First-principles data

| formula | case | theory | remark | result |
|---|---|---|---|---|
| silicon dangling bond backed by one germanium, one oxygen and one silicon atom near the interface of HfO2/SiO2 on Si0.5Ge0.5(001) strained to the silicon lattice | 0.4 Å into the Si0.5Ge0.5 from interface 4, the lower (001) face of Si0.5Ge0.5 against SiO2, total charge 0, reaction: Si-H + HF → Si-F + H2 | HISS | one path at one site in one model; an end point may not be fully relaxed; not checked against measurements | energy of the initial state relative to the neutral passivated site alone and HF in the gas -0.45 eV; energy of the transition state relative to the neutral passivated site alone and HF in the gas 1.39 eV; energy of the final state relative to the neutral passivated site alone and HF in the gas -1.39 eV; reaction energy from separated reactants to separated products -1.23 eV |
| Si dangling bond back-bonded to three O atoms near the interface of SiO2 on Si0.75Ge0.25(110) strained to Si | 4.3 Å into the amorphous SiO2 from interface 2, total charge 0, reaction: Si-H + HF → Si-F + H2 | DFT-r2SCAN | one path at one site in one model; not checked against measurements | energy of the initial state relative to the neutral passivated site alone and HF in the gas -0.33 eV; energy of the transition state relative to the neutral passivated site alone and HF in the gas 1.24 eV; reaction energy from separated reactants to separated products -1.45 eV |
| Ga dangling bond back-bonded to three N atoms near the interface of SiO2 on the polar faces of GaN | 0.7 Å into the GaN from interface 1, the Ga face, (0001), of GaN against SiO2, total charge 0, reaction: among the atoms of Ga-H + HF, a step that breaks Ga-H and F-H and forms Ga-F, Ga-H and H-H | DFT-r2SCAN | one path at one site in one model; an end point may not be fully relaxed; the path dips below its start; not checked against measurements | energy of the initial state relative to the neutral passivated site alone and HF in the gas -0.77 eV |
| Si dangling-bond defect of the Si_2O≡Si type near the interface of HfO2 on Si(001) | 0.6 Å into the Si from interface 2, the lower (001) face of Si against HfO2, total charge 0, reaction: Si-H + HF → Si-F + H2 | r²SCAN+rVV10 | one path at one site in one model; not checked against measurements | energy of the initial state relative to the neutral passivated site alone and HF in the gas -0.28 eV; energy of the transition state relative to the neutral passivated site alone and HF in the gas 0.86 eV; energy of the final state relative to the neutral passivated site alone and HF in the gas -1.53 eV; reaction energy from separated reactants to separated products -1.43 eV |